Computed values

compound; space group; functional; volume [Å³ per atom]
Ca3AlO; Pm-3m; TM; 22.4